First-principles data

Calculations on Ti3Ir2NiIn2Si (Ama2) with r2SCAN yield a N(E) within ~0.4 eV of E_F of 0.409 states/eV per atom and an energy per atom referenced to the Amm2 atomic arrangement of 31.87 meV atom⁻¹.
With r²SCAN+rVV10, we obtain for Hf3Pd4Si4 (Immm) a N(E) within ~0.4 eV of E_F of 0.296 states/eV per atom.
Calculations on WMo15 (Pm-3m) with WC yield a N(E) within ~0.4 eV of E_F of 0.655 states/eV per atom.
Calculations on Cu2CdSnSe4 (C2) with PBEsol+D3(BJ) yield a N(E) within ~0.4 eV of E_F of 0.472 states/eV per atom.
Calculations on Sc6Mn3AlGa2C3 (C2/m) with PBEsol yield a N(E) within ~0.4 eV of E_F of 0.453 states/eV per atom.
Calculations on MnAl3 (P42/mnm) (+0.8% biaxial strain in the (001) plane) with PBEsol+SOC yield a N(E) within ~0.4 eV of E_F of 0.388 states/eV per atom, a max. atomic spin moment m_s of 0.970 μ_B and a highest atom-resolved orbital moment m_L in absolute value of 0.014 μ_B.
With TASK, we obtain for In2Sb4N3P3 (P3m1) (same cell size and shape as Ga2Sb4N3P3) a N(E) within ~0.4 eV of E_F of 0.332 states/eV per atom.
With r2SCAN, we obtain for NpSi2 (C2/c) a N(E) within ~0.4 eV of E_F of 0.797 states/eV per atom and a max. atomic spin moment m_s of 3.694 μ_B.